At the MN12-L level, MgAu₂Ga in P6₃/mmc shows a N(E) within ~0.2 eV of E_F of 0.221 states/eV per atom.

According to DFT (r2SCAN), MgPt5Al4 in P4/mmm has a N(E) within ~0.2 eV of E_F of 0.354 states/eV per atom, a stiffness matrix element C11 of 169.6 GPa, a stiffness matrix element C12 of 193.1 GPa, a stiffness matrix element C13 of 179.2 GPa, a stiffness matrix element C33 of 196.5 GPa and a stiffness matrix element C44 of 87.09 GPa.

At the DFT (r2SCAN) level, GdCuSi in P6₃/mmc shows a N(E) within ~0.2 eV of E_F of 0.316 states/eV per atom, a spin polarization near the Fermi level of 63.01 % and a maximum site-projected spin moment of 6.824 μB.

According to DFT (r2SCAN), In₄AlPBi₄ in Imm2 has a N(E) within ~0.2 eV of E_F of 0.050 states/eV per atom.

According to optPBE-vdW, Cu2In3Sn2 in C2/m has a N(E) within ~0.2 eV of E_F of 0.429 states/eV per atom.

According to HLE17, ordered ZnS₀.₅Se₀.₂₅Te₀.₂₅ in P4/mmm has a N(E) within ~0.2 eV of E_F of 0.098 states/eV per atom.

According to DFT (r2SCAN), La₂Sb in I4/mmm has a N(E) within ~0.2 eV of E_F of 1.250 states/eV per atom.

At the DFT (PBEsol) level, Pd₅Cu₃ in P4/mmm (+0.75% shear deformation between [100] and [001]) shows a N(E) within ~0.2 eV of E_F of 1.123 states/eV per atom, an E_strain of 0.231 meV per atom and a σ_shear of 0.739 GPa.